Compound & Space group & System & Theory & Result \\
\hline
MgPbSSe & P3m1, trigonal & - & HSE06@PBE & calculated smallest direct gap 2.353 eV \\
Nb3TaO8 & C222 & -2% biaxial strain in the (100) plane & DFT-r2SCAN & energy relative to the unstrained cell 8.144 meV/atom; mean in-plane stress, positive in tension -5.303 GPa \\